[r2SCAN meta-GGA] hexagonal GaN, cerium substituting for gallium (Ce_Ga): Bader charge of the Ce atom (defect charge +1) = 2.05 e, Bader charge of the Ce atom (defect charge 0) = 1.84 e